Calculated properties

DFT-PBEsol run on HfCuGa2 (space group P4/mmm, No. 123) finished: θD from elastic constants = 354.9 K
PET-MAD-S 1.6 (machine-learned potential) run on Ga4Al3N5P2 (space group Cm) finished: θD from elastic constants = 601.2 K
DFT-PBEsol run on CsRb2InBr2Cl2 (space group P2/m, No. 10) finished: θD from elastic constants = 137.1 K
DFT-PBEsol run on ordered Ag2TiSe0.5S0.5Te2 (space group Cm, No. 8) finished: θD from elastic constants = 129.5 K
DFT-PBEsol run on NaBe4As3 (space group R-3m, No. 166) finished: θD from elastic constants = 438.8 K
DFT-PBEsol run on Sr2BeAs2 (space group Cmc2_1, No. 36) finished: θD from elastic constants = 276.9 K
DFT-PBEsol run on TiW2Sn (space group Ama2, No. 40) finished: θD from elastic constants = 354.9 K
DFT-PBEsol run on Sc2AgZn (space group P4/mmm, No. 123) finished: θD from elastic constants = 335.3 K
DFT-r2SCAN run on MgCd4Te5 (space group I-4m2) finished: θD from elastic constants = 166.5 K
PET-OMat-S (machine-learned potential) run on BeCdSe2 (space group Pmn2_1, No. 31) finished: θD from elastic constants = 262.4 K
DFT-PBEsol run on NbWAl (space group I4mm, No. 107) finished: θD from elastic constants = 391.7 K
vdW-DF-C09 run on Li2TlAlSe4 (space group I-4) finished: θD from elastic constants = 189.3 K
BEEF-vdW run on KAlSe2 (space group R-3m) finished: θD from elastic constants = 293.4 K
DFT-HSE06 run on Hf2Ta2CN2 (space group Imm2) finished: θD from elastic constants = 470.7 K
DFT-PBEsol run on ordered Ga0.2Al0.8N (space group I-4, No. 82) finished: θD from elastic constants = 825.1 K
SOGGA run on Rb5H4Cl (space group Immm, No. 71) finished: θD from elastic constants = 191.3 K